DFT results

1. LaWO4 [Cmmm], on the lattice of ScWO4: MACE-MPA-0 (machine-learned potential) (remark: doubtful: it relaxed to a cell whose proportions differ from the given one's by over 8%; without LO-TO splitting) top optical phonon 969 cm-1
2. Al2CuRh2 [P3m1, trigonal]: DFT-HSE06 (remark: without LO-TO splitting) top optical phonon 347 cm-1
3. GaAuSe2 [P42/m, tetragonal], under biaxial strain of -1% in the (110) plane: DFT-r2SCAN (remark: without LO-TO splitting) top optical phonon 286 cm-1
4. GdGaAl3 [I4mm]: DFT-HSE06 (remark: without LO-TO splitting) top optical phonon 372 cm-1